{"compound": "dinickel silicide (001) (Pnma)/MgB9N (10-11) (R-3m) interface", "method": "r²SCAN+rVV10 with HSE06 band edges", "remark": "this method failed a lab check: a barrier's change between two metals on one substrate", "electron Schottky barrier [eV]": 1.08, "hole Schottky barrier [eV]": 1.27}
{"compound": "titanium disilicide (010) (Cmcm)/RuGe (100) (P213) interface", "method": "r²SCAN+rVV10 with HSE06 band edges", "remark": "this method failed a lab check: a barrier's change between two metals on one substrate", "electron Schottky barrier [eV]": 0.346, "hole Schottky barrier [eV]": 0.204}
{"compound": "Nb5Se4 (110) (I4/m) with a lithium (100) (Im-3m) overlayer", "method": "r²SCAN+rVV10", "separation work [J/m²]": 1.18, "shortest film–substrate distance [Å]": 2.55, "work function of the film minus that of the substrate [eV]": -0.739}
{"compound": "titanium carbide (100) (Fm-3m) with an YbHg (110) (Pm-3m) overlayer", "method": "r²SCAN+rVV10", "separation work [J/m²]": 2.00, "shortest film–substrate distance [Å]": 2.37, "work function of the film minus that of the substrate [eV]": -1.18}